Simulation summary

rev-vdW-DF2 gives CH3C(C)CH/Ni(111) a d_min(C–Ni), adsorbate C to surface Ni of 1.82 Å, a length of the longest C-C bond within the adsorbed species of 1.50 Å and a longest C-H bond length in the adsorbate of 1.11 Å.